Computed values

Crystal; Symmetry; System; Functional; Remark; Result
Sb2O3(TeO3); P21; -; r2SCAN; -; volume 16.3 Å³/atom
CaCs4F6; R-3, no. 148; -; r2SCAN; -; net moment 0.00 μB/atom
Hf2ON2; Ibca, no. 73; -; r2SCAN; -; volume 12.7 Å³/atom
Li4GeSi; Amm2, no. 38; -; r2SCAN; -; calculated band gap 0.00 eV
elpasolite AlLiNa2H6; -; -; r2SCAN; -; volume 9.7 Å³/atom
SrPd; Cmcm; -; r2SCAN, from the optical spectrum; -; plasma energy of the free electrons 2.14 eV
rock-salt LuSe; Fm-3m, no. 225; -; isotropic Eliashberg theory in PBEsol; -; superconducting temperature by isotropic Eliashberg theory 4.7 K
Mn2SeS; P4/nmm, no. 129; -; HSE06; -; calculated band gap 2.51 eV
RhLa2N3; Immm, no. 71; -; PBEsol with the coupling to phonons; -; Sommerfeld coefficient γ 8.30 mJ/(mol K²)
ZnCuNi; Pmm2, no. 25; pair: Cu Ni; PET-OMATPES, in a cluster expansion on structures that the potential relaxed and DFT didn't; not scaled to DFT; ordering energy by a learned potential's cluster expansion, scaled to DFT 30 meV per atom
MgSnSb2; P-4m2; -; r2SCAN; -; energy of formation -0.20 eV/atom
BeTl2SiTe4; I-42m, no. 121; -; r2SCAN+rVV10; -; energy of formation -0.30 eV/atom